PBEsol on r2SCAN+rVV10 geometries predicts that a free-standing (011) film of 4 cation layers cut from polar orthorhombic (Pca21) ZrO2 (polar axis c, with 3 H2O taken up on each face and 1 × (H⁺ taken off on the positive face and H⁺ added on the negative face) per 38 Å² cell) (remark: not checked against measurements; rough, as the bare film leaves this phase) has a reaction energy ΔE_rxn for H₂O uptake (per cell, bare-film reference, negative if downhill) of -6.279 eV.
one-shot HSE06 on r2SCAN+rVV10 orbitals and geometries gives an unsupported 5-cation-layer (111) slab cleaved from ferroelectric o-HfO₂ (Pca21) (polar direction c, strained -3% along both in-plane directions, compensating ions added per 42 Å² cell: 1 OH⁻ on the positive side, 1 H⁺ on the negative side) (remark: not checked against measurements; rough, as the bare film leaves this phase) a total-energy change per pair of compensating surface charges, relative to the bare film, with H₂O consumed (negative if favored) of -1.726 eV.
HSE06 on r2SCAN+rVV10 geometries gives a free-standing (001) film of 6 cation layers cut from polar orthorhombic (Pca21) Hf0.5Zr0.5O2 (polar axis c, Hf and Zr in alternate planes, with 1 H2O taken up on each face per 26 Å² cell, faces named by its polarization as cut) (remark: the same calculation in r2SCAN+rVV10 missed its lab check; the film left that phase as it relaxed, and what it became depends on the search; rough, as the bare film leaves this phase) a binding energy per adsorbed H₂O relative to the pristine film (negative for favorable binding) of -1.580 eV.